Within r2SCAN+rVV10, ZnAlSn2As4 (I-42m) is found to have a volume of 25.9 Å³/atom.
FeRh6Al (C2/m) was studied in DFT-r2SCAN, where its states at the Fermi level equals 0.77 per eV per atom.
Within DFT-r2SCAN, Nb4AlC2P (P-6m2) is found to have a nearest neighbours (Nb–C) of 2.18 Å, a nearest neighbours (Nb–P) of 2.55 Å and a nearest neighbours (Nb–Al) of 2.88 Å.
Within DFT-r2SCAN, Er5Tl3 (P63/mcm) is found to have a mean interband ε2 from 800 to 2500 nm of 28.